Calculated properties

1. amorphous Al2O3 film surface with an areal OH density of 7.2/nm², reaction O-H* + Hf(MeCp)2Me2 → O-Hf(MeCp)2Me* + CH4 (Hf(MeCp)2Me2 = dimethylbis(methylcyclopentadienyl)hafnium), 2.22 nm² supercell, gas pressure 10 Pa: transition-state theory on ωB97M-V//r2SCAN+rVV10 (remark: not checked against measurements; one patch of a glass that a learned potential made; the slab has a lower form) Arrhenius activation energy of the gaseous product's desorption step, 250 °C 0.16 eV, log10 of the first-order rate constant for desorption of the gaseous product in s⁻¹ at 250 °C 12.0
2. amorphous SiO2 film surface with an areal OH density of 4.1/nm², reaction [C4H9O3P]H* + Mo(NtBu)2(NMe2)2 → [C4H9O3P]Mo(NtBu)2(NMe2)* + HNMe2 (Mo(NtBu)2(NMe2)2 = bis(tert-butylimido)bis(dimethylamido)molybdenum) at a full inhibitor layer of butylphosphonic acid (bound by BuPO3H2 + OH* → PC4H10O3* + H2O; 3.4 per nm²), less one molecule per cell,, 1.45 nm² supercell, gas pressure 10 Pa: transition-state theory on HSE06-D3(BJ)//r2SCAN+rVV10 (remark: not checked against measurements; a chelated product may be lower; one patch of a glass that a learned potential made; the slab has a lower form; with estimated vibrations) Arrhenius activation energy of the gaseous product's desorption step, 250 °C 1.09 eV, log10 of the first-order rate constant for desorption of the gaseous product in s⁻¹ at 250 °C 9.0